YScAlN3 (space group P3m1, No. 156), -0.8% strain applied along the [1-100] axis / DFT (PBE) / mean transverse normal strain: 0.222 %
CaCo2TiO6 (space group R32) / BLYP (remark: doubtful: it includes the strain energy of another functional's geometry) / formation energy per atom: -1.97 eV atom⁻¹